When ScC in P-62m, hexagonal is calculated with DFT (r2SCAN), the heat of formation is -0.59 eV atom⁻¹.

We ran r2SCAN+rVV10 on Bi4Sn3Te4 in R-3m, rhombohedral and found that its modulus of rigidity (G) is 6 GPa and its modulus of elasticity in tension is 18 GPa.

When Tm2PdSi3 in P6/mmm, hexagonal is calculated with DFT (r2SCAN), the average Pd 3d5/2 screening shift is 0.77 eV.

When the (10-14) surface of Zr3Ni2CuSn3 in P3m1 (no spin) is calculated with DFT (r2SCAN), the surface formation energy is 1.78 J/m^2.

When LaNiSi in I41md, tetragonal is calculated with DFT (r2SCAN), the modulus of rigidity (G) is 34 GPa and the modulus of elasticity in tension is 91 GPa.

We ran DFT (r2SCAN) on LuHfZnGa3Al10 in P4mm and found that its bulk resistivity at room temperature is 12.6 μΩ-cm.

When the (20-23) surface of Pd2Be17 in P-6m2 is calculated with DFT (r2SCAN), the surface formation energy is 1.86 J/m^2.

When Be5Al6O14 in P21, monoclinic is calculated with hybrid DFT (HSE06), the theoretical energy band gap is 6.98 eV.

When Ru3PtSb10Te2 in P1 (temperature: 300, grain: 50) is calculated with Boltzmann equation in PET-MAD, on a structure that the potential relaxed and DFT didn't, the direction-averaged κL for 50 nm grains at 300 K from the phonon BTE with an MLIP is 2.59 W/(m·K).

We ran DFT (r2SCAN) on CrB in Cmcm, orthorhombic and found that its maximum local magnetic moment is 0.59 Bohr magnetons, its Js is 0.00 T, its unsigned degree of spin polarisation at EF is 0.00 % and its energy change from FM to the most stable non-FM ordering is -7.7 meV per magnetic atom.

When TaNb4C4N in C2/m, monoclinic is calculated with linear response in r2SCAN, the electron-phonon coupling constant is 1.15.

When NbTeCl3OF4 in Cm is calculated with r2SCAN+rVV10, the net spin moment is 0.00 Bohr magnetons per atom.

We ran r2SCAN+rVV10 on Ta2NiS6 in P-3m1, trigonal and found that its heat of formation is -0.92 eV atom⁻¹.

When NaCuIn2Te4 in I-4 (temperature: 300) is calculated with Boltzmann equation in r2SCAN, the BTE-calculated mean phonon thermal conductivity κph at 300 K using the r²SCAN functional is 1.63 W/(m·K), the lattice thermal conductivity along the least conductive direction at 300 K (BTE, r2SCAN) is 1.52 W/(m·K), the κph anisotropy ratio (max/min, 300 K, r2SCAN-BTE) is 1.11, the mean relative phonon linewidth at 300 K (BTE, r2SCAN) is 2.54 % and the relative coherence contribution to the lattice thermal conductivity at 300 K (BTE, r2SCAN) is 4.00 %.

When Pb2As in P-3m1, trigonal is calculated with optB86b-vdW, the heat of formation is 0.04 eV atom⁻¹.

We ran r2SCAN+rVV10 on CdBe4Te5 in P-4m2, tetragonal and found that its modulus of rigidity (G) is 32 GPa and its modulus of elasticity in tension is 82 GPa.

We ran r2SCAN, from the optical spectrum on MgPd5S in P4/mmm and found that its ωp,intra is 3.23 eV.

We ran hybrid DFT (HSE06) on wurtz-stannite Cu2CdSiSe4 and found that its theoretical min. direct gap is 1.57 eV.

When ordered Mg3As1.5P0.5 in Ia-3, cubic is calculated with hybrid DFT (HSE06), the theoretical energy band gap is 2.00 eV.

We ran Boltzmann equation in r2SCAN on Rb2ZnSiTe4 in I-42m (temperature: 300) and found that its average lattice thermal conductivity at 300 K (r2SCAN) is 1.03 W/(m·K), its lattice thermal conductivity along the least conductive direction at 300 K (BTE, r2SCAN) is 0.64 W/(m·K), its κph anisotropy ratio (max/min, 300 K, r2SCAN-BTE) is 2.81, its mean relative phonon linewidth at 300 K (BTE, r2SCAN) is 2.46 % and its relative coherence contribution to the lattice thermal conductivity at 300 K (BTE, r2SCAN) is 8.12 %.

We ran DFT (r2SCAN) on Dy6ReO12 in P21/c, monoclinic and found that its heat of formation is -3.45 eV atom⁻¹.

We ran Boltzmann transport at a constant relaxation time (r2SCAN's bands fitted to HSE06's, with spin-orbit coupling) on K2BiVO6 in Pnma (temperature: 900, bands: hse06, doping: 19) and found that its Seebeck coefficient at 900 K and an electron concentration of 10¹⁹ cm⁻³ in the constant relaxation time approximation is -513 μV/K, its electron inertial (conductivity) effective mass at 900 K for n = 10¹⁹ cm⁻³ is 1.42 mₑ, its Nv*K* for 10¹⁹ electrons/cm³ at T = 900 K is 1.4, its n-type PF_max (900 K, τ = 10 fs) is 28.5 μW/(cm K²), its maximum n-type power factor along the best axis at 900 K (τ = 10 fs) is 85.4 μW/(cm K²) and its ratio of the maximum n-type power factor along the best axis to the worst-axis power factor at the same carrier concentration and 900 K is 293.2.

We ran vdW-DF-cx on Mg8GeSb in Pmmm, orthorhombic and found that its net spin moment is 0.00 Bohr magnetons per atom.

We ran DFT (r2SCAN) on Na7BiMg2HgTeO12 in P2, monoclinic and found that its compression modulus is 88 GPa.